Simulation summary

* NiTiO3 in R3c: r²SCAN+U rigidity modulus 85 GPa, elastic modulus 223 GPa
* rhombohedral PtFe₇Se₁₆ in R-3, No. 148: r2SCAN meta-GGA rigidity modulus 94 GPa, elastic modulus 222 GPa
* orthorhombic SnAl₂O₅ in Cmcm, No. 63: r2SCAN meta-GGA rigidity modulus 86 GPa, elastic modulus 223 GPa
* cubic NiCo₃Zr₄ in Im-3m, No. 229: r2SCAN meta-GGA rigidity modulus 57 GPa, elastic modulus 150 GPa
* triclinic Cs₃O₄ in P-1, No. 2: r²SCAN+rVV10 rigidity modulus 7 GPa, elastic modulus 18 GPa
* defect chalcopyrite In₂ZnTe₄: r2SCAN meta-GGA rigidity modulus 17 GPa, elastic modulus 42 GPa
* orthorhombic Cs₂SbF₅ in Cmcm, No. 63: r²SCAN+rVV10 rigidity modulus 14 GPa, elastic modulus 35 GPa
* orthorhombic CuY₂CsS₄ in Cmcm, No. 63: r²SCAN+rVV10 rigidity modulus 35 GPa, elastic modulus 88 GPa
* hexagonal HoLiGe in P-62m, No. 189: r2SCAN meta-GGA rigidity modulus 53 GPa, elastic modulus 126 GPa
* monoclinic In₃PtBa₂ in Cm, No. 8: r2SCAN meta-GGA rigidity modulus 16 GPa, elastic modulus 41 GPa
* tetragonal Hf₅BN₄ in I4/m, No. 87: r²SCAN+rVV10 rigidity modulus 185 GPa, elastic modulus 449 GPa
* triclinic IrLi₂O₃ in P-1, No. 2: r2SCAN meta-GGA rigidity modulus 70 GPa
* rhombohedral MnGe₂Se₄ in R-3m, No. 166: r2SCAN meta-GGA rigidity modulus 18 GPa, elastic modulus 46 GPa
* tetragonal Tl₂Sc₂Y₂O in I4/mmm, No. 139: r²SCAN+rVV10 rigidity modulus 57 GPa, elastic modulus 141 GPa
* hexagonal Mo₄Hf₉B in P6₃/mmc, No. 194: r2SCAN meta-GGA rigidity modulus 68 GPa, elastic modulus 177 GPa
* hexagonal Hf₄C₃As in P6₃/mmc, No. 194: r2SCAN meta-GGA rigidity modulus 151 GPa, elastic modulus 366 GPa
* monoclinic Co₁₃Fe₂ in C2/m, No. 12: r2SCAN meta-GGA rigidity modulus 109 GPa, elastic modulus 278 GPa
* La4RuSi5O18 in P1: r2SCAN meta-GGA rigidity modulus 38 GPa, elastic modulus 98 GPa
* Heusler GaCo₂Sc: r2SCAN meta-GGA rigidity modulus 78 GPa, elastic modulus 189 GPa
* Y5Ge3 in P63/mcm: r2SCAN meta-GGA rigidity modulus 55 GPa, elastic modulus 133 GPa
* monoclinic In₂MgGe₃Te₂ in C2, No. 5: r2SCAN meta-GGA rigidity modulus 21 GPa, elastic modulus 53 GPa
* Th2CN in R-3m: r²SCAN+rVV10 rigidity modulus 90 GPa, elastic modulus 230 GPa
* tetragonal SnDy₂Se in I4₁/amd, No. 141: r2SCAN meta-GGA rigidity modulus 42 GPa, elastic modulus 104 GPa
* TbCrTeO6 in P-31c: r²SCAN+U rigidity modulus 80 GPa, elastic modulus 207 GPa